According to r2SCAN meta-GGA, AuCu2Sr8 in C2/m, No. 12 has an electric field gradient V_zz at Au of -1.82 ×10²¹ V/m², an Au quadrupolar asymmetry parameter η_Q of 0.86, an Au quadrupolar coupling constant C_Q (absolute value) of 24.0 MHz and a highest ν_NQR(Au) of 13.4 MHz.